Q: What does DFT (LDA) give for NbW2MoS5Te3 (Pm) (under biaxial strain of -3% in the (001) plane)?
A: The DOS near E_F (about ±0.4 eV) is 0.345 states/eV per atom, the E_strain is 23.28 meV atom⁻¹ and the average of the two in-plane principal stresses (tension taken as positive) is -6.869 GPa.